BaAg2GeS4 in I-42m by r2SCAN, static, by perturbation theory => static Kurtz–Perry effective NLO coefficient d_KP 6.49 pm/V, maximum static SHG coefficient for parallel polarizations 8.86 pm/V
tetragonal VLi3O4 in I-42m by r2SCAN, static, by perturbation theory => static Kurtz–Perry effective NLO coefficient d_KP 1.73 pm/V, maximum static SHG coefficient for parallel polarizations 2.36 pm/V
Si2N3H in Cmc21 by r2SCAN, static, by perturbation theory => static Kurtz–Perry effective NLO coefficient d_KP 1.25 pm/V, maximum static SHG coefficient for parallel polarizations 2.02 pm/V
orthorhombic HgBaS2 in Pmc21 by r2SCAN, static, by perturbation theory => static Kurtz–Perry effective NLO coefficient d_KP 13.01 pm/V, maximum static SHG coefficient for parallel polarizations 21.30 pm/V